Simulation summary

formula  space group  method  remark  ΔH$_{mix}$ relative to TiN (Fm$\bar{3}$m) and VN (Fm$\bar{3}$m) [meV/atom]
cubic Ti$_3$VN$_4$ (titanium vanadium nitride)  Pm$\bar{3}$m  PBEsol+SOC  doubtful: it includes the strain energy of another functional's geometry  15.58